Formula & Symmetry & System & Theory & Result \\
\hline
Cu & Fm$\bar{3}$m, No. 225 & Mg-P complex formed by replacing two Cu atoms with one Mg and one P, 108-site supercell, 2.67 Å apart, on lattice sites 2.53 Å apart, sharing 4 host neighbours & DFT (r2SCAN) & change in total relaxation volume on association of the two defects 0.7 Å^3; largest shift in position of any host atom 0.07 angstrom; Mg Bader charge 1.54 e; shortest Mg-Cu interatomic distance 2.57 angstrom; off-centre shift of magnesium relative to its lattice site 0.01 angstrom; P Bader charge -0.69 e \\
Ru & P6$_{3}$/mmc, No. 194 & Cu-Cl complex (substitutional Cu and off-center substitutional Cl on two Ru sites), 96-site supercell, 3.50 Å apart, on lattice sites 3.79 Å apart, sharing 2 host neighbours, Cl beside 3 Ru & DFT (r2SCAN) & change in total relaxation volume on association of the two defects 0.0 Å^3; largest shift in position of any host atom 0.08 angstrom; Cu Bader charge 0.05 e; shortest Cu-Ru interatomic distance 2.64 angstrom; off-centre shift of copper relative to its lattice site 0.01 angstrom; Cl Bader charge -0.47 e \\
Mo & Im$\bar{3}$m, No. 229 & H_i–S_Mo defect pair, 108-site supercell, 2.95 Å apart, sharing no host neighbours, H beside 4 Mo & DFT (r2SCAN) & change in total relaxation volume on association of the two defects 0.8 Å^3; largest shift in position of any host atom 0.12 angstrom; H Bader charge -0.54 e; shortest H-Mo interatomic distance 1.81 angstrom; S Bader charge -1.02 e; shortest S-Mo interatomic distance 2.49 angstrom \\